DFT results

r2SCAN run on CaSnN2 (P4/nmm), on the lattice of CaZrN2 finished: 50th-percentile optical transition energy = 5.892 eV
LDA run on PbGe3Te4 (R3m), at 3 GPa finished: 50th-percentile optical transition energy = 1.699 eV
rSCAN run on ordered Sc0.125Al0.75Ga0.125N (P3m1), uniaxially strained by +3.6% along [0001] finished: 50th-percentile optical transition energy = 8.523 eV, strain energy per atom = 14.11 meV atom⁻¹, axial stress under uniaxial loading (tensile positive) = 11.86 GPa
SCAN run on bismuth germanate (I4/mmm), uniaxially strained by +4.5% along [110] finished: 50th-percentile optical transition energy = 6.623 eV
HSE06 run on CaHF (P-43m) finished: 50th-percentile optical transition energy = 10.69 eV, ΔE vs. F-43m order = -7.930 meV atom⁻¹
PBEsol run on Ca5BiPO2 (Cm) finished: 50th-percentile optical transition energy = 3.568 eV
mBJ run on double perovskite Ba2YSbO6 finished: 50th-percentile optical transition energy = 10.17 eV
PBEsol run on HfZr3O8 (I-42m), +1.5% biaxial strain in the (100) plane finished: 50th-percentile optical transition energy = 8.032 eV, strain energy per atom = 5.771 meV atom⁻¹, average in-plane stress (σxx + σyy)/2 (tensile > 0) = 5.758 GPa
PBEsol run on Mg2SnSiN4 (I-42m), +1% uniaxial strain along [001] finished: 50th-percentile optical transition energy = 6.749 eV, strain energy per atom = 0.595 meV atom⁻¹, axial stress under uniaxial loading (tensile positive) = 1.669 GPa
mTASK run on nitrogen (Pa-3) finished: 50th-percentile optical transition energy = 14.54 eV
r2SCAN run on ordered Be3Cd0.5Hg0.5S4 (F-43m) finished: 50th-percentile optical transition energy = 7.251 eV
r2SCAN run on HfSiC2 (R3m), uniaxially strained by +0.75% along [0001] finished: 50th-percentile optical transition energy = 4.872 eV, strain energy per atom = 0.789 meV atom⁻¹, axial stress under uniaxial loading (tensile positive) = 2.635 GPa
M11-L run on TlAlPo2 (I4/mcm), biaxially strained by +4.5% in the (001) plane finished: 50th-percentile optical transition energy = 3.792 eV
PBEsol run on Zn5HgS6 (P1), on the lattice of Zn5HgSe6 finished: 50th-percentile optical transition energy = 5.614 eV
r²SCAN+D3(BJ) run on SiCl3 (R-3), under 1 GPa finished: 50th-percentile optical transition energy = 10.19 eV
r²SCAN+D3(BJ) run on tin disulfide (P-6m2) finished: 50th-percentile optical transition energy = 5.695 eV
r2SCAN run on ordered Hf0.75Zr0.25Se2 (R-3m) finished: 50th-percentile optical transition energy = 3.589 eV
rev-vdW-DF2 run on HgBrI (Cmc21), under 4 GPa finished: 50th-percentile optical transition energy = 3.949 eV
r2SCAN run on cubic silver phosphate, biaxially strained by +0.75% in the (001) plane finished: 50th-percentile optical transition energy = 8.249 eV, strain energy per atom = 0.369 meV atom⁻¹, average in-plane stress (σxx + σyy)/2 (tensile > 0) = 0.728 GPa
r²SCAN+D3(BJ) run on HfTi2S4Se2 (P-3m1) finished: 50th-percentile optical transition energy = 2.041 eV
rev-vdW-DF2 run on AlNbF8 (Amm2) finished: 50th-percentile optical transition energy = 10.44 eV
HSE06+BSE run on Ni2In-type strontium fluoride (P63/mmc), under 12 GPa finished: 50th-percentile optical transition energy = 12.84 eV
mTASK run on K2SnSeTe (P21/m) finished: 50th-percentile optical transition energy = 4.271 eV
HSE06+BSE run on AlSCl (R3m) finished: 50th-percentile optical transition energy = 7.730 eV